DFT results

| Crystal | Case | Functional | Remark | Result |
|---|---|---|---|---|
| wurtzite GaN with Mg on 4.17% of the cation sites and Ti on 4.17% of the cation sites | stress-free, one quasi-random Ga44Mg2Ti2N48 cell, single domain | r²SCAN+rVV10 | not checked against measurements | elastic tensor component C11 348 GPa; elastic tensor component C12 136 GPa; elastic tensor component C13 102 GPa; elastic tensor component C33 375 GPa; elastic tensor component C44 92 GPa |
| wurtzite GaN with Gd on 8.33% of the cation sites | stress-free, one quasi-random Ga44Gd4N48 cell, single domain | r²SCAN+rVV10 | not checked against measurements | elastic tensor component C11 319 GPa; elastic tensor component C12 135 GPa; elastic tensor component C13 109 GPa; elastic tensor component C33 336 GPa; elastic tensor component C44 85 GPa |
| polar orthorhombic (Pca21) HfO2 with Al on 6.25% of the cation sites, Si on 3.12% of the cation sites and compensating vacancies on 1.56% of the O sites | stress-free, one quasi-random Hf29Al2SiO63 cell, single domain, axis 1 the long one and 3 along the polarization as counted from fluorite | HSE06 | not checked against measurements; the polar phase is strongly distorted | elastic tensor component C11 258 GPa; elastic tensor component C22 395 GPa; elastic tensor component C33 399 GPa; elastic tensor component C23 132 GPa; elastic tensor component C13 68 GPa; elastic tensor component C12 106 GPa |
| wurtzite AlN alloyed with Mg and Ta at 25% and 12.5% of the cation sites, respectively | (0001)-oriented film at +2% biaxial strain, single Al30Mg12Ta6N48 special quasirandom structure, monodomain | PBEsol | not checked against measurements | elastic tensor component C11 267 GPa; elastic tensor component C12 112 GPa; elastic tensor component C13 112 GPa; elastic tensor component C33 146 GPa; elastic tensor component C44 98 GPa |
| w-BeO:Zn with Zn at 50% of cation sites | single-domain, fully relaxed Be24Zn24O48 supercell, one special quasi-random structure | r²SCAN+rVV10 | not checked against measurements | elastic tensor component C11 277 GPa; elastic tensor component C12 131 GPa; elastic tensor component C13 116 GPa; elastic tensor component C33 300 GPa; elastic tensor component C44 70 GPa |
| w-Al0.75Sc0.25N:Ga with Ga at 8.33% of cation sites | (0001)-oriented film at 0% biaxial strain, single Al32Sc12Ga4N48 special quasirandom structure, monodomain | r²SCAN+rVV10 | not checked against measurements | elastic tensor component C11 328 GPa; elastic tensor component C12 148 GPa; elastic tensor component C13 128 GPa; elastic tensor component C33 255 GPa; elastic tensor component C44 103 GPa |
| wurtzite AlN alloyed with Mg and Zr at 8.33% and 8.33% of the cation sites, respectively | (0001)-oriented film at +2% biaxial strain, single Al40Mg4Zr4N48 special quasirandom structure, monodomain | r²SCAN+rVV10 | not checked against measurements | elastic tensor component C11 325 GPa; elastic tensor component C12 119 GPa; elastic tensor component C13 113 GPa; elastic tensor component C33 247 GPa; elastic tensor component C44 117 GPa |
| w-Al0.67Sc0.33N:La with La at 2.08% of cation sites | single-domain, fully relaxed Al31Sc16LaN48 supercell, one special quasi-random structure | HSE06 | not checked against measurements | elastic tensor component C11 301 GPa; elastic tensor component C12 145 GPa; elastic tensor component C13 132 GPa; elastic tensor component C33 208 GPa; elastic tensor component C44 99 GPa |
| wurtzite AlN alloyed with Ca and Zr at 8.33% and 8.33% of the cation sites, respectively | (0001)-oriented film at -2% biaxial strain, single Al40Ca4Zr4N48 special quasirandom structure, monodomain | LDA | not checked against measurements | elastic tensor component C11 341 GPa; elastic tensor component C12 161 GPa; elastic tensor component C13 128 GPa; elastic tensor component C33 324 GPa; elastic tensor component C44 83 GPa |
| polar o-ZrO2 with 3.12% of the cations replaced by Si | cell and ions relaxed to zero stress, single Zr31SiO64 SQS cell, single-domain state, 1 along the long axis, 3 along P measured from the fluorite phase | PBEsol | not checked against measurements | elastic tensor component C11 323 GPa; elastic tensor component C22 351 GPa; elastic tensor component C33 360 GPa; elastic tensor component C23 121 GPa; elastic tensor component C13 101 GPa; elastic tensor component C12 121 GPa |
| Pca2₁ ZrO2 with 12.5% Nb on cation sites and 6.25% N on anion sites | cell and ions relaxed to zero stress, single Zr28Nb4O60N4 SQS cell, single-domain state, 1 along the long axis, 3 along P measured from the fluorite phase | r2SCAN | not checked against measurements | elastic tensor component C11 342 GPa; elastic tensor component C22 387 GPa; elastic tensor component C33 388 GPa; elastic tensor component C23 128 GPa; elastic tensor component C13 97 GPa; elastic tensor component C12 124 GPa |
| cation-deficient wurtzite ZnO with 2.08% of cation sites vacant to compensate Ga on 4.17% of cation sites | single-domain, fully relaxed Zn45Ga2O48 supercell, one special quasi-random structure | LDA | not checked against measurements | elastic tensor component C11 208 GPa; elastic tensor component C12 128 GPa; elastic tensor component C13 114 GPa; elastic tensor component C33 222 GPa; elastic tensor component C44 37 GPa |
| wurtzite AlN alloyed with Ca and Sn at 16.7% and 16.7% of the cation sites, respectively | single-domain, fully relaxed Al32Ca8Sn8N48 supercell, one special quasi-random structure | LDA | not checked against measurements | elastic tensor component C11 278 GPa; elastic tensor component C12 123 GPa; elastic tensor component C13 107 GPa; elastic tensor component C33 260 GPa; elastic tensor component C44 77 GPa |
| wurtzite AlN alloyed with B and Y at 16.7% and 16.7% of the cation sites, respectively | single-domain, fully relaxed Al32B8Y8N48 supercell, one special quasi-random structure | LDA | not checked against measurements | elastic tensor component C11 245 GPa; elastic tensor component C12 109 GPa; elastic tensor component C13 116 GPa; elastic tensor component C33 284 GPa; elastic tensor component C44 92 GPa |
| Pca2₁ Hf0.5Zr0.5O2 with 6.25% V on cation sites and 3.12% N on anion sites | cell and ions relaxed to zero stress, single Hf15Zr15V2O62N2 SQS cell, single-domain state, 1 along the long axis, 3 along P measured from the fluorite phase | LDA | not checked against measurements | elastic tensor component C11 241 GPa; elastic tensor component C22 340 GPa; elastic tensor component C33 335 GPa; elastic tensor component C23 84 GPa; elastic tensor component C13 40 GPa; elastic tensor component C12 69 GPa |
| wurtzite Al0.67Sc0.33N alloyed with Si at 8.33% of the metal sites and C at 8.33% of the non-metal sites | single-domain, fully relaxed Al28Sc16Si4C4N44 supercell, one special quasi-random structure | HSE06 | not checked against measurements | elastic tensor component C11 318 GPa; elastic tensor component C12 155 GPa; elastic tensor component C13 132 GPa; elastic tensor component C33 210 GPa; elastic tensor component C44 110 GPa |